* rock-salt lead monotelluride, neutral point defect Pb_Te, 32-atom simulation cell, Pb-rich chemical potentials: GGA-PBEsol formation energy E_f 1.36 eV